Calculated properties

Formula  Space group  System  Theory  Result
strontium subnitride (Sr2N)  R-3m, No. 166  in the unit cell of Ca2N  PBEsol+D3(BJ)  density of states within about 0.2 eV of the Fermi energy 0.347 states/eV per atom; average Fermi velocity 4.276 10⁵ m/s
α-sodium aluminate  R-3m, No. 166  -  PBEsol  calculated min. direct gap 4.912 eV